DFT results

* amorphous In-Ga-Zn oxide (In:Ga:Zn = 3:2:1), H atom (neighbours Ga at 1.66 Å (which has 3 O), In at 2.40 Å (4 O); nearest O at 2.79 and 2.80 Å) at an O vacancy holding one H (charge 0; as H on metal; the missing O was bonded to 2 In, 1 Ga and 1 Zn; nearest metals Ga at 1.9 Å, In at 2.4 Å, Zn at 2.5 Å, In at 2.6 Å and In at 3.6 Å): HSE06 on r²SCAN geometries (remark: a learned potential made the glass; it may ionize in a larger cell; this form is never the stable one in HSE06) local s spin magnetization inside the PAW sphere 0.031 electrons
* gaseous MoO(OMe), name: methoxooxomolybdenum: B2GP-PLYP-D3(BJ)//ωB97X-D3(BJ) (remark: the doublet is spin-contaminated, so the true gap may differ much) change in electronic energy from quartet to doublet 0.56 eV
* amorphous InGaZnO4 of low density (5.53 g/cm³), Zn atom (bonded to 4 O and 1 H; to 4 O without the defect; 2.06 Å from the defect) at interstitial H (charge -1; as H on metal; nearest metals Zn at 1.7 Å, Zn at 1.9 Å, Zn at 2.1 Å, Ga at 2.7 Å and Zn at 2.7 Å): r2SCAN (remark: not checked against measurements; a learned potential made the glass; usually not the lowest form at this charge; without the cell's charged background, about 0.2 eV higher per unit of positive charge; with the core hole its sign may differ) ΔEB(Zn 1s, initial state) with respect to the pristine-film Zn average 0.14 eV, initial-state Zn 1s core-level binding energy shift relative to the same atom in the defect-free structure -0.08 eV
* dissociative electron capture by gaseous MoHF4 to give MoF4⁻ and atomic hydrogen: ωB97M-V//ωB97X-D3(BJ) (remark: not checked against measurements) thermochemical threshold at 0 K -0.71 eV
* C at the asymmetric 35.4° grain boundary (1 -4 1)/(-11 -4 5) (Σ27) in fcc Cu, most stable arrangement found, 4.92 solute atoms per nm²: PBEsol + Landauer transport (remark: the same calculation in r2SCAN missed its lab check on pure metals' clean boundaries; a lower structure may exist) impurity-induced excess boundary resistance (resistance × area) 0.429 fΩ m², AR 0.597 fΩ m², R̄ 40.4 %, area-normalized Landauer conductance 0.6761 ×10¹⁵ S/m²
* reaction Co(acac)2* → Co(CH3C(O)CHC(CH2)O)(acac)* + H* on Al/Co-terminated CoAl(110), acac: acetylacetonate: harmonic transition-state theory on optB88-vdW//rev-vdW-DF2 (remark: the same calculation in rev-vdW-DF2 missed its lab check on barriers; the program warned about an electronic state) log10 kb (s⁻¹ per site, unit coverages) at 300 °C 4.0
* amorphous Ga-Zn oxide (Ga:Zn = 1:2), Zn atom (neighbours O at 1.91, 1.98, 2.00 and 2.04 Å; nearest metal Zn at 2.73 Å; 3.41 Å from the defect) at interstitial H (charge 0; as H on metal; nearest metals Zn at 1.7 Å, Ga at 1.9 Å, Ga at 2.7 Å, Zn at 2.9 Å and Ga at 2.9 Å): HSE06 on r²SCAN geometries (remark: a learned potential made the glass; the structure isn't a minimum in HSE06; this form is never the stable one in HSE06) local s spin magnetization inside the PAW sphere -0.001 electrons, p-electron spin moment of the atom within its PAW sphere -0.001 electrons, d spin density integrated over the atom's PAW sphere 0.003 electrons
* neon–bromine neutral-atom pair in isolation, energetically lowest electronic state obtained: scalar-relativistic r²SCAN E(HOMO) at a distance of 2.8 Å -7.69 eV
* In-Sb bond breaking by H2O in the water-solvated In(OH)2(H2O)-SbH2 cluster model of InSb, hydrolysis in pure water, 3 additional explicit water molecules: ωB97M-V/C-PCM//B3LYP-D4 (remark: this method missed its lab check; includes the metal's uptake of water; the metal may hold too few waters) ΔG of the reactant complex vs. separated reactants (25 °C) -14.4 kJ/mol, Gibbs energy of the first transition state relative to the separated reactants (2 H transfers, 25 °C) 135.0 kJ/mol, free energy ΔG of the uncleaved intermediate (no group other than water added to the metal) measured from the separate reactants at 25 °C 66.2 kJ/mol, Gibbs free energy change from the separated reactants to the product complex at 25 °C 72.7 kJ/mol
* silicon (100)-(2×1) with a single fluorine on each dimer atom, etch step (*Si)GeF3 + *Si-F → *Si + *Si + GeF4(g) (GeF4 leaving, with a neighbour's F; once the site has reacted with 2 F2; Ge in place of the reacting Si atom), 1.18 nm² slab cell: rev-vdW-DF2//r²SCAN+rVV10 (remark: not checked against measurements) reaction energy to the adsorbed products, before desorption 1.78 eV
* O3* → O2* + O* on Rh(111) precovered with 6.0 Cl/nm², slab cell with a surface area of 1.01 nm²: harmonic transition-state theory on optB88-vdW//rev-vdW-DF2 (remark: the same calculation in rev-vdW-DF2 missed its lab check on clean surfaces' barriers; the saddle has no imaginary mode on a rigid slab; the saddle is mainly another motion than the bond's breaking) log10 kb (s⁻¹ per site, unit coverages) at 300 °C -5.7, log10 of the probability of reaction per impinging gas molecule at 300 °C, provided the layer does not block it 0.0
* NO adsorbed on amorphous SiO2 with 4.1 OH per nm², coverage 0.69 per nm², intact: r²SCAN+rVV10 (remark: one small patch, and a learned potential made the glass; the surface is metastable, as it has a lower form) shortest donor-H-to-acceptor distance in O-H···N hydrogen bonds from the surface 2.05 Å, largest Δd(N-O) on adsorption -0.004 Å
* gas-phase ion-pair formation e⁻ + ZrF2(NMe2)2 → ZrF(NMe2)2⁺ + F⁻ + e⁻: B2GP-PLYP-D3(BJ)//ωB97X-D3(BJ) (remark: not checked against measurements) thermochemical threshold at 0 K 9.14 eV
* coincidence interface of tetragonal MoSi2(110) with bcc Ta(110), near-coincidence match 3:7, rotated through 24.7°, Ta layer strained in plane by 1.4% and -3.1%: r²SCAN+rVV10 (remark: not checked against measurements; an idealized interface) work of separation between the interfacial MoSi2 layer and the rest of the MoSi2 4.46 J m-2
* non-polar Pbcn phase of HfO2 with 3.12% of the cations replaced by Ba and 1.56% of the O sites vacant for charge compensation, zero pressure, one Hf31BaO63 SQS: r²SCAN+rVV10 (remark: not checked against measurements) pseudocubic short-axis length 4.927 Å, pseudocubic lattice parameter bpc, with apc ≤ bpc ≤ cpc 5.216 Å, longest cell edge in the pseudocubic setting 5.693 Å
* the gas-phase reaction [B(OH)3]2 → 2 B(OH)3: a collision-limit estimate on r²SCAN-D4//PBE0-D3(BJ) (remark: not checked against measurements; the dimer is a loose pair) common logarithm of an upper bound on the high-pressure-limit rate constant in s⁻¹ at 200 °C 12.7